Simulation summary

1. strontianite (SrCO₃) in #62, (101) surface, 2 O termination above SrC, from the bulk band edges: HSE06 ionization potential (IP) 6.73 eV
2. CaCoN in P42/mmc, (100) surface, ending in Ca2N over Co2N, from the bulk band edges: HSE06 E_vac − E_CBM 2.75 eV
3. TaTe₂ in #194, layer: kind 2 of 2: HSE06 computed electronic band gap of a single layer 0.57 eV
4. D022 TiAl₃, dilute-limit Bi incorporation: r2SCAN (remark: it replaces Al; with a chemical potential of -0.31 eV for the replaced atom) enthalpy of solution from the pure element 1.13 eV